Computed values

compound; space group; system; functional; remark; result
PrCuIn; P-62m; -; r2SCAN meta-GGA; -; "percent change of axes for 1 percent of volume (a) 0.38; percent change of axes for 1 percent of volume (c) 0.25"
CaVP2O7; P-1; -; r2SCAN+U; -; "rms displacement along one axis at 298 K (Ca) 0.099 Å; rms displacement along one axis at 298 K (V) 0.071 Å; rms displacement along one axis at 298 K (P) 0.069 Å; rms displacement along one axis at 298 K (O) 0.091 Å"
CsTbS2; R-3m; -; r2SCAN+rVV10; 4f levels left out; theoretical least direct gap 2.94 eV
KGaPH; P3m1; -; r2SCAN meta-GGA; -; "rms displacement at 298 K (K, c) 0.164 Å; rms displacement at 298 K (K, perpendicular to c) 0.137 Å; rms displacement at 298 K (Ga, c) 0.110 Å; rms displacement at 298 K (Ga, perpendicular to c) 0.096 Å; rms displacement at 298 K (P, c) 0.136 Å; rms displacement at 298 K (P, perpendicular to c) 0.087 Å"
full-Heusler Co2MnGe; -; Ge 3d core level, reference: germanium, in space group 227; r2SCAN meta-GGA; -; "binding energy from the Fermi level 28.83 eV; binding energy shift -0.53 eV; initial state part of the shift -0.26 eV; screening part of the shift -0.28 eV"
SrAl3(BO3)4; R32; -; HSE06 hybrid DFT; -; "electronic permittivity 25.2; refractive index 5.02; birefringence 4.192; reflectance below the gap 0.446; electronic polarisability 39.8 Å³ per formula unit"
Ba2MgReN4; P21/m; at 600 K; r2SCAN meta-GGA; -; "median free path (heat carriers) 25 nm; median speed (heat carriers) 2.4 km/s; median lifetime (heat carriers) 8.2 ps"
skippenite (Bi2TeSe2); R-3m; -; HSE06 + spin-orbit coupling; -; "undoped conductivity over relaxation time (300 K) 0.034 ×10¹⁸ per Ω m s; undoped conductivity over relaxation time (600 K) 0.66 ×10¹⁸ per Ω m s; undoped conductivity over relaxation time (900 K) 2.2 ×10¹⁸ per Ω m s"
wurtzite SiC; -; holes; HSE06 + spin-orbit coupling; -; "Seebeck coefficient at 600 K (doping 1e+18 per cm³) 670 μV/K; Seebeck coefficient at 600 K (doping 1e+19 per cm³) 472 μV/K; Seebeck coefficient at 600 K (doping 1e+20 per cm³) 278 μV/K; Seebeck coefficient at 600 K (doping 1e+21 per cm³) 113 μV/K"
RbCr(SO4)2; P-3; at 600 K; r2SCAN+U; -; "median speed (heat carriers along the best direction) 2.4 km/s; median lifetime (heat carriers along the best direction) 0.75 ps"
CuRuTeO6; C2/c; -; r2SCAN meta-GGA; -; "rms displacement at 298 K (Cu, a) 0.108 Å; rms displacement at 298 K (Cu, b) 0.080 Å; rms displacement at 298 K (Cu, c) 0.112 Å; rms displacement at 298 K (Ru, a) 0.065 Å; rms displacement at 298 K (Ru, b) 0.069 Å; rms displacement at 298 K (Ru, c) 0.075 Å"
CsCl-type BaSe; -; 300 K; r2SCAN+rVV10; -; "frequency below which heat is carried in 100 nm grains (50%) 53 cm-1; frequency below which heat is carried in 100 nm grains (90%) 103 cm-1"
scheelite-type LuVO4; I41/a; holes; HSE06 + spin-orbit coupling; -; "Seebeck coefficient at 600 K (doping 1e+18 per cm³) 815 μV/K; Seebeck coefficient at 600 K (doping 1e+19 per cm³) 617 μV/K; Seebeck coefficient at 600 K (doping 1e+20 per cm³) 419 μV/K; Seebeck coefficient at 600 K (doping 1e+21 per cm³) 226 μV/K"
La3BiO7; Cmcm; -; r2SCAN meta-GGA; -; "strongest infrared line 208 cm-1; strongest infrared line's intensity 1770 km/mol; total infrared intensity 9800 km/mol; highest polar longitudinal frequency 658 cm-1"
SrAl2As2O7; R32; -; r2SCAN meta-GGA; signs depend on the cell's orientation; "electrons' part of the Pockels coefficient (r11) -0.69 pm/V; electrons' part of the Pockels coefficient (r41) 0.00 pm/V"
Hg2SnSiP4; I-4; at 300 K; r2SCAN meta-GGA; -; "median free path (heat carriers) 100 nm; median speed (heat carriers) 2.0 km/s; median lifetime (heat carriers) 46 ps"
AgSe2; Pnnm; -; r2SCAN meta-GGA; -; "mean on site force constant (Ag) 58 N/m; mean on site force constant (Se) 106 N/m"
CrSn(PO4)2; P21/m; 300 K; r2SCAN+U; -; "cubic forces at classical thermal displacements percent of harmonic 13; four phonon percent of heat carrying phonons scattering 10; tunnelling percent of conductivity 6"
Sr5(PO4)3F; P63/m; conduction-band electrons; r2SCAN + spin-orbit coupling; -; "Seebeck coefficient at 600 K (doping 1e+18 per cm³) -490 μV/K; Seebeck coefficient at 600 K (doping 1e+19 per cm³) -295 μV/K; Seebeck coefficient at 600 K (doping 1e+20 per cm³) -122 μV/K"
Li3YBi2; P-3m1; holes; HSE06 + spin-orbit coupling; -; "Seebeck coefficient at 300 K (doping 1e+18 per cm³) -18 μV/K; Seebeck coefficient at 300 K (doping 1e+19 per cm³) -17 μV/K; Seebeck coefficient at 300 K (doping 1e+20 per cm³) -3 μV/K; Seebeck coefficient at 300 K (doping 1e+21 per cm³) 14 μV/K"
SrAl12O19; P63mc; -; r2SCAN meta-GGA; -; "largest Pockels coefficient 1.23 pm/V; largest n3r 6.61 pm/V; largest n3r over the permittivity along the field 0.53 pm/V"
C6H15BrN3NaO3; P31c; -; r2SCAN and r2SCAN+rVV10; -; static dielectric constant 4.1
Na2BaSi2O6; P21; conduction-band electrons; HSE06 + spin-orbit coupling; -; "Seebeck coefficient at 600 K (doping 1e+18 per cm³) -482 μV/K; Seebeck coefficient at 600 K (doping 1e+19 per cm³) -287 μV/K; Seebeck coefficient at 600 K (doping 1e+20 per cm³) -116 μV/K"
Cd3ZnO4; Pmn21; -; r2SCAN meta-GGA; -; "mean phonon frequency (Cd) 120 cm-1; mean phonon frequency (Zn) 181 cm-1; mean phonon frequency (O) 404 cm-1"